the AlH(CH₃)₂* + CuCl* → AlH(CH₃)₂Cl* + Cu* step on the (001) surface of θ-CuAl₂ with Al termination was studied in rev-vdW-DF2 (remark: this method puts whole depositions too far uphill; an adsorbate has partly split; the surface itself rearranges), where its ΔEr (each adsorbed species calculated separately) equals -0.09 eV.